- In$_2$Cu$_2$Se$_3$S in C2, No. 5: DD-RSH-CAM with spin-orbit coupling offset of the lowest direct gap above the band gap calculated with DD-RSH-CAM 0.00 eV
- Sr$_2$ZrTiB$_4$O$_{12}$ in R-3, No. 148: DD-RSH-CAM with spin-orbit coupling offset of the lowest direct gap above the band gap calculated with DD-RSH-CAM 0.11 eV
- orthorhombic magnesium silicon nitride in Pna2$_1$, No. 33: DD-RSH-CAM offset of the lowest direct gap above the band gap calculated with DD-RSH-CAM 0.47 eV
- wurtzite AlP in P63mc: DD-RSH-CAM offset of the lowest direct gap above the band gap calculated with DD-RSH-CAM 0.55 eV